Simulation summary

CHCHCHCHCH adsorbed on Mo(110) by rev-vdW-DF2 => net Bader charge on the adsorbate -1.56 e, work function change on adsorption (one adsorbate per 1.12 nm²) -0.51 eV, highest harmonic wavenumber of the adsorbate 3059 cm-1
the gas-phase dissociation GeH2(py) → GeH2 + pyridine, py: pyridine by CCSD(T)//ωB97X-D3(BJ) (remark: not checked against measurements) => bond dissociation energy at 0 K 1.07 eV
α-PdCl2(110), reaction Pd* + 2 Cl* + CO(g) → Pd vacancy + PdCl2(CO)(g) at a top Pd atom (originally bonded to 4 Cl), 1.55 nm² cell by HSE06-D3(BJ)//r²SCAN+rVV10 (remark: not checked against measurements) => overall reaction energy per atom removed 3.89 eV
H_i in an m-HfO2(001) stack with Ti3AlC(001) electrodes on both sides, 1.8 Å from the electrode's outer plane at interface 1, 7.5×10¹³ per cm² by LAK (remark: one site in one model; not checked against measurements) => formation energy at the electrode's Fermi level (against H2 molecules) -0.57 eV
reaction Ti(CH3CH(CH3)O)2* → Ti(CH3CH(CH3)O)* + CH3CH(CH3)O* on Al-terminated γ-TiAl(110) by r²SCAN+rVV10//rev-vdW-DF2 (remark: the same calculation in rev-vdW-DF2 missed its lab check; the energy of spin polarization is rev-vdW-DF2's; the slab's lower magnetic state isn't used) => activation barrier from the adsorbed reactant 1.44 eV
zinc telluride (ZnTe) [F-43m], (111) extrinsic stacking fault by HSE06 on r²SCAN geometries (remark: not checked against measurements) => fault energy 17.3 mJ/m²
m-hafnium oxide, interstitial nitrogen by HSE06 (remark: a lower state may be missing; a further charge may be stable; this method missed its lab check) => highest stable charge 3 e
CCHCHC* → 2 CHC* on Al/Ni-terminated NiAl(110) by RPBE//rev-vdW-DF2 (remark: not checked against measurements) => reaction energy (each species adsorbed separately) 0.68 eV
amorphous InGaZnO4 of low density (5.24 g/cm³), Ga atom (bonded to 4 O at 1.81 to 1.90 Å), defect-free, quenched sample 1 by r²SCAN with semicore states (remark: such values missed their lab check; a learned potential made the glass) => quadrupole coupling C_Q of ⁷¹Ga 31.1 MHz
zinc-blende BP [F-43m], W on B's site, charge +1, 2 unpaired electrons, no free-carrier scattering, 1e20 defects/cm³ by r²SCAN + T-matrix and Boltzmann transport (remark: this method missed its lab check on dopants that give free carriers; leaves out scattering by the defect's spin or reorientation) => mean phonon-defect scattering rate from the mass change alone (1.5 THz) 1.5 ns⁻¹, mean phonon-defect scattering rate from the mass change alone (2 THz) 6.7 ns⁻¹, mean phonon-defect scattering rate from the mass change alone (3 THz) 150 ns⁻¹, mean phonon-defect scattering rate from the mass change alone (4 THz) 660 ns⁻¹, mean phonon-defect scattering rate from the mass change alone (6 THz) 78 ns⁻¹, mean phonon-defect scattering rate from the mass change alone (8 THz) 69 ns⁻¹
RP Ba2TiO4, (001) film at -2% biaxial strain, space group I4/mmm, the ideal Ruddlesden-Popper cell's axes a ≤ b by PBEsol on r²SCAN+rVV10 geometries (remark: not checked against measurements) => mean Born effective charge of Ba along a 2.74 e, mean Born effective charge of Ba along b 2.74 e, mean Born effective charge of Ba along c 2.82 e, mean Born effective charge of Ti along a 6.97 e, mean Born effective charge of Ti along b 6.97 e, mean Born effective charge of Ti along c 4.77 e
electron-impact cracking of BH2(CF3) gas to BH(CF3)⁺ + H + 2e⁻ by PBE0-D3(BJ)//ωB97X-D3(BJ) (remark: not checked against measurements) => thermochemical threshold energy at 0 K 13.34 eV
α-alumina [R-3c], complex formed by aluminum-site carbon and a missing aluminum atom, charge +1, spin 3/2, about C1 symmetry, nucleus: O with 3 Al at 1.87 to 1.98 Å, with the most spin by DD-PBE0 on HSE06 geometries (remark: a state with opposed spins is lower; the ground state is unsure) => isotropic ¹⁷O hyperfine coupling a -19.8 MHz, axial ¹⁷O hyperfine coupling b (A∥ = a + 2b) -42.5 MHz, quadrupole coupling eQVzz/h of ¹⁷O -13.5 MHz, net spin on the atom (in its Voronoi cell) 0.826 electrons
CH3NC(CH3)NCH* + O* -> CH3NC(CH3)NC* + OH* on Ni (111) by rev-vdW-DF2 (remark: this method missed its lab check) => activation barrier from the separately adsorbed reactants 1.38 eV
(Si2Ga)≡N• dangling bond near the Si3N4/polar GaN interfaces, 1.3 Å into the amorphous Si3N4 from interface 1, the Ga face, (0001), of GaN against Si3N4, total charge 0, reaction: N-H + H′2 → N-H′ + HH′ by HISS (remark: one path at one site in one model; an end point may not be fully relaxed; more than one step, with one saddle converged; the path dips below its end; not checked against measurements) => reverse barrier 1.28 eV
gaseous MoCpMe(CO)⁻, doublet, anion of: carbonyl(cyclopentadienyl)(methyl)molybdenum by ωB97X-D3(BJ) => Hirshfeld spin population on the methyl ligand 0.02, Hirshfeld spin population on the carbonyl ligand -0.01